[HSE06 hybrid DFT] Al3Rh2Fe (space group P4/mmm, tetragonal), (110) facet, slab thickness = 6.2 Å: calculated E_gap = 0.00 eV
[HISS] Hf10PtSb5 (space group C2): density of states N(E) averaged over approximately E_F ± 0.4 eV = 0.441 states/eV per atom
[HISS] ordered Hg0.4Zn0.6Se0.4Te0.6 (space group R3m, rhombohedral), (11-20) facet, slab thickness = 4.3 Å: E_vac − E_VBM = 6.16 eV
[LAK] Sc4C3 (space group I-43d, cubic), As at the Sc position, 1 out of 16: calculated maximum bandgap in the neighbourhood of the Fermi energy = 0.919 eV, calculated E_gap (HOMO-LUMO) = 0.919 eV
[HISS] Mg6Pt5Ag (space group P2/m), (001) surface, 13.7 Å film: E_vac − E_F = 4.27 eV
[MS2] MgBeSi2P4 (space group I-4), In substituting for Si (site 1 of 2), 1 in 10: net magnetic moment of the simulation cell (spin only) = 0.942 μB, maximum atom-resolved spin moment = 0.063 μB
[vdW-DF-C09] Cu3NiPt2 (space group C2/m, monoclinic): density of states N(E) averaged over approximately E_F ± 0.2 eV = 0.606 states/eV per atom
[HSEsol] In4Ag2Au3 (space group P3m1, trigonal), (11-20) facet, slab thickness = 9.0 Å (remark: doubtful): density of states N(E) averaged over approximately E_F ± 0.2 eV = 0.380 states/eV per atom